Simulation summary

WC gives ScZrCu6 (P4/mmm) a D(E) averaged from about 0.2 eV below to about 0.2 eV above E_F of 0.887 states/eV per atom.